DFT results

Calculations on Hf<sub>3</sub>C (hafnium carbide) [No. 71] (using the Ti<sub>3</sub>C cell parameters) with DFT-PBEsol yield an average DOS within approximately ±0.2 eV of the Fermi level of 0.837 states/eV per atom and an average v<sub>F</sub> of 3.279 10⁵ m/s.
With DFT-r2SCAN, we obtain for In<sub>5</sub>GaN<sub>5</sub>As [No. 156] a formation energy of -0.04 eV atom⁻¹.
Calculations on InGaN2 [P-4m2] (at 5 GPa) with PBEsol+D3(BJ) yield a volume of 12.9 Å^3/atom.
Calculations on Sc<sub>3</sub>CoPd<sub>2</sub>Ag<sub>3</sub>Zn<sub>3</sub> [No. 44] with PET-OMat-S (machine-learned potential) yield a polycrystalline transverse sound velocity of 1.450 km/s and a Debye temperature Θ<sub>D</sub> from the average sound velocity of 192.1 K.
With DFT-PBEsol, we obtain for Ba<sub>2</sub>MgAl<sub>2</sub>As<sub>4</sub> (barium magnesium aluminum arsenide) [No. 12] a volume of 24.9 Å^3/atom.
With DFT (LDA), we obtain for VPbO<sub>2</sub> (vanadium lead oxide) [No. 166] (uniaxial [1-100] strain of +1%) a theoretical energy gap of 0.00 eV.
Calculations on ZnSi (zinc silicide) [No. 11] with DFT-PBEsol (remark: doubtful) yield an average v<sub>F</sub> of 7.763 10⁵ m/s.
Calculations on InGaPAs [P3m1] with r2SCAN+D3(BJ) yield a theoretical minimum vertical band gap of 0.423 eV.